Calculated properties

CCSD(T)//ωB97X-D3(BJ) predicts that the gas-phase dissociative ionization e⁻ + GeMe2(NMe2) → GeMe2 + NMe2⁺ (rearranged) + 2 e⁻ (remark: not checked against measurements; a structure keeps a stray imaginary mode) has a thermochemical onset at 0 K of 7.82 eV.
r²SCAN on r²SCAN+rVV10 geometries predicts that a substrate-free HfO2 film 3 cation layers thick, cut parallel to the (101) plane of the tetragonal P42/nmc crystal (top and bottom surfaces each with 4 H2O added per 45 Å², Miller indices of the 3.6 × 3.6 × 5.2 Å cell) (remark: the same calculation in r2SCAN+rVV10 missed its lab check; the bare film is only metastable; it may have no barrier to the lower form; only metastable) has a reaction energy per H2O taken up by the bare film (negative if exothermic) of -1.139 eV.
optB88-vdW//rev-vdW-DF2 predicts that the reaction Ni(Cp)* + H* → Ni* + CpH* on Ni/Si-terminated NiSi(010) (axes b < a < c) (remark: the same calculation in rev-vdW-DF2 missed its lab check; the surface itself rearranges; the saddle is only one stage's, and another may be higher; DFT didn't follow the whole path) has an E_act vs. separately adsorbed reactants of 0.94 eV.
transition-state theory with Eckart tunneling on ωB97M-V//ωB97X-D3(BJ) predicts that the protolytic elimination of HCl from MoCl3I + HI to form MoCl2I2 in the gas phase (remark: this method missed its lab check on rates; part of the path wasn't followed, so the barrier may be higher) has a log₁₀[k∞(100 °C)/(cm³ molec⁻¹ s⁻¹)] of -20.9, a log₁₀[k∞(200 °C)/(cm³ molec⁻¹ s⁻¹)] of -19.3, a log₁₀[k∞(300 °C)/(cm³ molec⁻¹ s⁻¹)] of -18.3 and a log₁₀[k∞(400 °C)/(cm³ molec⁻¹ s⁻¹)] of -17.5.
r2SCAN meta-GGA gives interstitial O near the monoclinic HfO2(001)/amorphous SiO2 interface (6.3 Å into the monoclinic HfO2 from interface 1, bonded to 3 Hf + 1 O at charge +2, bonded to 3 Hf at charge -2) (remark: one site in one model; a metastable level in HSE06; the same calculation in HSE06 missed its lab check) a thermodynamic transition level ε(+2/+1) referenced to the valence band maximum of monoclinic HfO2 of 0.78 eV, a thermodynamic transition level ε(+1/0) referenced to the valence band maximum of monoclinic HfO2 of 0.52 eV and a thermodynamic transition level ε(0/-1) referenced to the valence band maximum of monoclinic HfO2 of 1.62 eV.
r²SCAN+rVV10//rev-vdW-DF2 gives the surface step AlH(CH3)2(ads) → AlH(CH3)(ads) + CH3(ads) on Al/Sc-terminated Al3Sc(111) with a preadsorbed acac coverage of 2.5 nm⁻² (2.03 nm² cell, acac: acetylacetonate) (remark: the same calculation in rev-vdW-DF2 missed its lab check on clean surfaces' barriers; the clean surface's cell may differ in width) a ΔΔE_TS (covered − clean, each vs. gas phase) of 0.40 eV.
LAK on r²SCAN geometries gives a Ga atom (bonded to 5 O; 3.07 Å from the defect) at an O vacancy (charge +2; the missing O was bonded to 1 In and 2 Ga; nearest metals Ga at 2.0 Å, In at 2.0 Å, Ga at 3.0 Å, Ga at 3.1 Å and Ga at 3.5 Å) in a-InGaZnO (In:Ga:Zn = 2:3:1) (remark: such values missed their lab check; a learned potential made the glass) a ⁷¹Ga NMR quadrupolar coupling parameter C_Q of -11.8 MHz.
DD-r²SCAN predicts that the zinc-zinc pair (Zn_Ga–Zn_Ga) in beta-gallium oxide in C2/m, no. 12 (ground-state structure at each charge state q) (remark: the pair may not be bound; not checked against measurements) has a minimum eigenvalue of the elastic dipole tensor P(q = -2), electron chemical potential at the VBM (positive for a defect that expands the host) of 6.7 eV, an elastic dipole tensor, middle principal component, q = -2, EF at VBM, positive if the defect expands the lattice of 7.8 eV and a largest principal value of the elastic dipole tensor in charge state -2 with the Fermi level at the VBM (positive for lattice expansion) of 8.1 eV.
DFT-LDA predicts that AcBbA BcCaB-stacked bilayer In2S3 (α-In2Se3 structure) with the tetrahedral sides facing each other (anion sites in capitals, lowest plane first, at a biaxial strain of -2%) (remark: not checked against measurements; a layer's own planes slip at some shifts, so it may keep its form only by symmetry) has a vdW gap d_vdW (atomic plane to atomic plane) of 2.867 Å, an electrostatic potential offset between vacuum plateaus (top minus bottom) of -1.9 mV, an interlayer shear mode (SM) frequency for rigid layers of 14.5 1/cm, an interlayer breathing mode frequency in the rigid-layer approximation of 25.5 1/cm and an atom-averaged electrostatic potential of the upper layer minus that of the lower layer of -4.2 mV.
rev-vdW-DF2//r²SCAN+rVV10 predicts that the reaction SiHCl* → Si* + HCl(g) (elimination from an adsorbed fragment; the group's Cl leaves with one of its own H atoms) bridging neighbouring atoms of two dimers in one row (Ge and Ge) on (001)-(2×1) surface of Si with a Ge surface layer one atom thick, clean away from the reaction site (A = 2.36 nm² per surface cell) (remark: not checked against measurements; a lower path may exist; the products lie above the transition state; the saddle covers only part of the step) has an activation barrier, largest rise from a minimum to a saddle of 0.84 eV.
r²SCAN+rVV10//rev-vdW-DF2 predicts that the splitting of surface-bound N2H4 into 2 surface-bound NH2 fragments on ruthenium(0001) with a pre-existing fluorine coverage of 11.8 atoms per nm² (in-plane cell area 1.02 nm²) (remark: the same calculation in rev-vdW-DF2 missed its lab check on clean surfaces' barriers) has an energy barrier for the surface reaction from the adsorbed initial state of 1.76 eV, a transition-state energy relative to the separately adsorbed products of 1.73 eV and a ΔΔE_TS (covered − clean, each vs. gas phase) of 0.01 eV.
r²SCAN+rVV10 predicts that a gain peak (mostly the Si-H stretch of SiH bonded to three C) in the infrared difference spectrum (after less before, reacting groups only, field normal to the surface, 20 cm-1 line width) of the step Si-H* + Hf(NMe2)4 → Si-Hf(NMe2)3* + HNMe2 on 4H-SiC(0001), with one H on each top Si atom (1.0 nm² cell) (remark: not checked against measurements; the product may have lower forms) has a gain in integrated IR intensity per cell, taken as that of one line of matching height of 81 km/mol.
PBEsol at r²SCAN's lattice gives the aluminum-fluorine pair (Al_La–F_O) in A-type lanthanum oxide (charge +1, at a 6-fold site of O, Cs symmetry, local vibrational mode: the 3rd highest of 4, mostly of atoms other than the defect's Al and F) (remark: its lab check passed, but had no case like this) a harmonic frequency calculated in the 70-atom host supercell with one k-point of 635 1/cm.
r²SCAN+rVV10 gives the reaction N-H* + AlH3(NMe3) → N-AlH2(NMe3)* + H2 (first ligand exchange) on AlN(10-10) with NH2 and H coadsorbed on all surface Al and N sites, respectively (one per site) (in-plane supercell area of 0.93 nm²) (remark: not checked against measurements; other bonds change too) a reaction energy from separated reactants to separated products of -1.79 eV, an energy change on going from infinitely separated reactants to surface-bound products, before any desorb of -1.84 eV and a desorption energy of the gas-phase product of 0.06 eV.
PBEsol ΔSCF on r²SCAN+rVV10 geometries predicts that a surface Zr atom (bonded to 6 O, and to Cl of the adsorbate; 1.3 Å below the adsorbate-free surface's top heavy atom; one of 2 alike) beside intact adsorbed MoOCl4 on bare monoclinic ZrO2(-111) (coverage 0.75 per nm²) (remark: its lab check passed, but had no case like this; partly dissociated, with a bond stretched by over 18%; less sure for a transition metal in a compound) has a XPS chemical shift of Zr 3d5/2 from the substrate component of -0.01 eV.
DFT (PBEsol) gives randomly distributed substitutional Zn on Mo sites in molybdenum in Im-3m, no. 229 (c = 12.0/100 per lattice site) a shortest Zn–Zn distance of 2.61 Å, a closest Zn···Mo contact of 2.66 Å and a shortest Mo–Mo distance of 2.59 Å.
PBEsol on HSE06 geometries predicts that the indium-vacancy pair (In_Ga–V_Ga) in gallium nitride (charge -1, spin 1, about Cs symmetry, nucleus: Ga with 4 N at 1.92 to 1.95 Å, 1.92 Å from the atom with the most spin, mean of 2 alike) has a nuclear quadrupole coupling constant (NQCC) of gallium-69 of 11.4 MHz and a net unpaired spin inside the atomic Voronoi polyhedron of -0.002 electrons.
ωB97M-V/SMD//B3LYP-D4 predicts that the aqueous reaction HF + H16Ge10 (SMILES [GeH2]1[GeH]2[GeH2][GeH]3[GeH2][GeH]1[GeH2][GeH]([GeH2]2)[GeH2]3) → H17FGe10 (SMILES [F][GeH]1[GeH2][GeH]2[GeH2][GeH]([GeH3])[GeH2][GeH]([GeH2]1)[GeH2]2) (solutes in molecular (undissociated) form, 1 M in pure water, implicit solvation only) (remark: checked against only a few measurements; the continuum hydrates HF too weakly) has a reaction Gibbs energy ΔrG at 25 °C of 12.4 kJ mol⁻¹ and an electronic energy of reaction of -13.3 kJ mol⁻¹.
PBEsol on rescaled r²SCAN geometries gives a free-standing 1.76 nm thick (110) film of Os2Al3 in I4/mmm (8 atomic layers, 300 K, current along [1-10]) (remark: not checked against measurements) a ballistic-limit G/W (chemical potential shift Δμ = -0.2 eV) of 14.1 G₀/nm, a ballistic-limit G/W (chemical potential shift Δμ = -0.1 eV) of 14.5 G₀/nm, a ballistic-limit G/W (chemical potential shift Δμ = +0.1 eV) of 9.43 G₀/nm and a ballistic-limit G/W (chemical potential shift Δμ = +0.2 eV) of 8.01 G₀/nm.
HSE06 hybrid DFT predicts that an O vacancy near the interface of SiO2 on Si(001) (model 3) (5.7 Å into the amorphous SiO2 from interface 1, total charge 0, reaction: Si-Si + H2O → Si-OH + H-Si) (remark: one path at one site in one model; not checked against measurements) has an energy change from the isolated neutral site and gaseous H2O to the initial state of -0.18 eV, a transition-state energy relative to the isolated neutral site and gas-phase H2O of 1.06 eV and an energy of the final state with respect to the neutral site plus free H2O of -2.05 eV.
DFT (PBEsol) predicts that Al diffusion along the coincidence interface of Cu(111) with Ta-terminated trigonal Ta2N(0001) (coincidence-site match of 13:9 surface cells, θ = 13.9°, Ta2N strain -1.2%, -1.2%) (remark: the same calculation in r2SCAN missed its lab check; an idealized interface) has an Em of the Al–vacancy complex on Cu sites, ∥ [-101] of 1.32 eV and an Em of the Al–vacancy complex on Cu sites, ∥ [1-21] of 1.32 eV.
DFT (PBEsol) predicts that the band of the O-H stretch of hydrogen-bonded OH bonded to Ge (the lower in wavenumber of 2 such; one mode per cell) at the reacting site after the step Ge-O-H* + Hf(NMe2)4 → Ge-O-Hf(NMe2)3* + HNMe2 (earlier: GeCl4 binds at O-H and loses Cl as HCl, then H2O replaces the grafted group's Cl with OH, releasing HCl (three times)) on α-cristobalite SiO2(101) surface with 4.9 single silanol groups per nm² (in-plane cell area of 1.6 nm²) (remark: not checked against measurements; the product may have lower forms) has an IR intensity per cell with the field normal to the surface of 360 km/mol.
transition-state theory on RPBE//r²SCAN+rVV10 predicts that the etch step (*Si)SiI3 + HF(g) → *SiH + SiI3F(g) (HF breaking the last Si-Si back bond) on Si(111), with one H on each top Si atom (1.15 nm² cell) (remark: r2SCAN+rVV10 missed its lab check on barriers; a lower path may exist) has a log₁₀ of the barrier-crossing rate (s⁻¹ per free site) from the gas phase at 25 °C and 1 Torr of -27.7, a log₁₀ of the barrier-crossing rate (s⁻¹ per free site) from the gas phase at 250 °C and 1 Torr of -14.6 and a log₁₀ of the barrier-crossing rate (s⁻¹ per free site) from the gas phase at 600 °C and 1 Torr of -7.5.
r²SCAN on HSE06 geometries gives a sulfur-on-oxygen substitution (S_O) in HZO in Pc, no. 7 (polar orthorhombic phase, Hf and Zr in alternate (001) planes, charge -1, spin 1/2, on the O site with 1 Hf and 2 Zr at a mean 2.11 Å, about C1 symmetry, nucleus: Hf with 7 O at 2.06 to 2.24 Å, 3.29 Å from the atom with the most spin) (remark: hardly checked against measurements for such a metal; the isotropic part lacks core polarization) an A_iso(¹⁷⁷Hf) of 11.6 MHz and an axial part (A∥ − A_iso)/2 of the ¹⁷⁷Hf hyperfine tensor of -0.80 MHz.